Computed values

Formula, Symmetry, Case, Theory, Result
triclinic magnesium pyrovanadate, -, "(010) biaxial strain, ε = -3%", DFT-r2SCAN, lowest zone-centre optic mode frequency (negative when imaginary) 77.35 cm-1; average high-frequency dielectric constant 3.843; static refractive index n(0) averaged over directions 1.960
MgRuSn, Pmmm, keeping the MgRuGa lattice, DFT-PBEsol, lowest zone-centre optic mode frequency (negative when imaginary) 113.5 cm-1